Calculated properties

compound	symmetry	case	functional	remark	result
rhombohedral GaAlO3	R-3, #148	tin at the gallium position, 1/8 substitution	MACE-MPA-0 (machine-learned potential)	-	substitution energy E_sub 1.68 eV
tetragonal LiBeAs	P4/nmm, #129	neutral lithium vacancy, 48-atom simulation cell, with respect to the elemental phases	optB88-vdW	doubtful: it includes the strain energy of another functional's geometry	formation energy E_f 1.47 eV
trigonal AuYSe2	P3m1, #156	-	PBE	doubtful	Hill shear modulus 9.82 GPa; Young's modulus (Voigt–Reuss–Hill average) 26.67 GPa; elastic modulus C11 61.38 GPa; elastic modulus C12 46.47 GPa; elastic modulus C13 24.69 GPa; elastic modulus C33 24.86 GPa
monoclinic Al3GaNAs3	Cm, #8	-	GFN1-xTB (tight binding)	-	energy relative to the composition-weighted average of Ga4NAs3 and Al4NAs3 in their I-42m forms -30.61 meV atom⁻¹
hexagonal Hf6CoBi2	P-62m, #189	-	PBE	-	calculated band gap 0.00 eV
CdSnI2Br2	C2/m	-	rev-vdW-DF2	-	atomic volume 35.4 A^3/atom
Ge2SiN4	Fd-3m	neutral Si-on-Ge antisite, 28-atom cell, from the pure elements	PET-OMat-S (machine-learned potential)	-	formation energy E_f -2.39 eV
cubic ZnS(110) surface	-	t_film = 17.1 Å	RPBE	doubtful: it includes the strain energy of another functional's geometry	surface energy σ 0.28 J m⁻²
monoclinic YInSi2O7	C2, #5	-	PBE	-	average electron effective mass 0.47 m₀
monoclinic ordered SnS1.5Se0.5	C2/m, #12	two-dimensional structure, layer count 1	PBE0	-	VBM depth below vacuum 7.12 eV
trigonal HfMoSi2C4	P3m1, #156	iron at the molybdenum position, 1/4 substitution	PET-OMat-S (machine-learned potential)	-	substitution energy E_sub 0.17 eV
rock-salt ZrN	Fm-3m	(001) surface, 4.6 Å film	r²SCAN	-	DOS within ~0.2 eV of EF 0.458 states/eV per atom